First-principles data

Crystal; Functional; Remark; Energy of adsorption (negative = exothermic) [eV]; Energy of formation from H2O(g), CH4(g), HF(g) and H2(g) [eV]
CF2C(OH)CHC(CF3)OH on the (001) face of Al/Cu-terminated η2-CuAl in the b < c < a setting; rev-vdW-DF2; this method missed its lab check; -2.34; 7.77